First-principles data

Task: estimate the r2SCAN on r2SCAN+rVV10 geometries result for a surface Ru atom (bonded to 9 Ru, and to O of the adsorbate; level with the adsorbate-free surface's top heavy atom; one of 2 alike) beside intact adsorbed acetylacetone (enol) on pristine ruthenium (0001) substrate (coverage 0.99 × 10¹⁴ cm⁻²).
Answer: ground-state q_Bader(Ru) 0.14 e, Q_Bader of Ru (final state, incl. core-hole charge) -0.15 e and range of initial-state Ru 3d5/2 core-level shifts among like atoms (max − min) 0.06 eV